Calculated properties

At the optB88-vdW//r2SCAN+rVV10 level, the reaction Ru(PhEt)(Et-chd) → Ru(PhEt)* + Et-chd (with further changes of bonds; Ru(PhEt)(Et-chd) = (1-ethyl-1,4-cyclohexadiene)(ethylbenzene)ruthenium) on α-cristobalite SiO$_2$(101) surface with a single-silanol density of 4.9 nm⁻² (1.63 nm² cell) (remark: r2SCAN+rVV10 missed its lab check on barriers; a lower path may exist; other bonds change too; the saddle covers only part of the step; the saddle may be that of another motion) shows a surface reaction barrier starting from the adsorbed state of 1.74 eV and an energy of the transition state with respect to the separated reactants of 0.58 eV. At the r2SCAN+rVV10 level, the reaction [C3H4F3S]* + MoCl5 → Cl* + [C3H4F3S]MoCl4 at a full inhibitor layer of CF3C2H4SH (bound by CF3C2H4SH → C3H4SF3* + ½ H2; 5.6 per nm²), less one molecule per cell, on bare TiN(100) (1.78 nm² cell) (remark: not checked against measurements; other bonds change too) shows an energy of the separated products relative to the separated reactants of -0.06 eV. According to rev-vdW-DF2//r2SCAN+rVV10, the reaction Mo(cht)(CO)3 → Mo(cht)(CO)2* + CO (Mo(cht)(CO)3 = tricarbonyl(cycloheptatriene)molybdenum) on a-HfO$_2$ with an OH site density of 6.7 sites/nm² (1.19 nm² cell) (remark: r2SCAN+rVV10 missed its lab check on barriers; one patch of a glass that a learned potential made; the saddle may be that of another motion) has a surface reaction barrier starting from the adsorbed state of 1.82 eV and an energy of the transition state with respect to the separated reactants of 0.83 eV. According to transition-state theory on rev-vdW-DF2//r2SCAN+rVV10, the reaction HfCp2Me2 → Hf(C5H5)Me2* + C5H5* (HfCp2Me2 = bis(cyclopentadienyl)dimethylhafnium) at a full inhibitor layer of 3-hexyne (bound by hexyne → C6H9* + ½ H2; 3.2 per nm²) on bare Ru(0001) (1.57 nm² cell, gas at 10 Pa) (remark: not checked against measurements; from a constrained structure, not a true saddle; with estimated vibrations) has a log10 of the first-order rate constant for reaction of the adsorbed species, in s⁻¹, at 250 °C of -27.5. At the r2SCAN+rVV10 level, the reaction MoCl5 → MoCl4* + Cl* at a full inhibitor layer of phenol (bound by phenol → C6H5O* + ½ H2; 2.7 per nm²) on bare W(110) surface (1.48 nm² cell) (remark: the inhibitors move aside, over an unknown barrier) shows a Bader partial charge on the reacting Mo atom in the transition-state structure of 1.13 e and a Bader partial charge on the reacting Cl atom in the transition-state structure of -0.59 e. At the r2SCAN+rVV10 level, the reaction Ru(C6H6)(chd) → C12H13Ru* + H* (by C-H scission; Ru(C6H6)(chd) = (benzene)(1,3-cyclohexadiene)ruthenium) at a full inhibitor layer of aniline (bound by aniline → C6H6N* + ½ H2; 5.4 per nm²), less one molecule per cell, on bare Cu(111) surface (1.48 nm² cell) (remark: an unconfirmed saddle) shows a Bader partial charge on the reacting Cu atom in the transition-state structure of 0.33 e, a Bader partial charge on the reacting C atom in the transition-state structure of -0.23 e and a Bader partial charge on the reacting H atom in the transition-state structure of -0.08 e.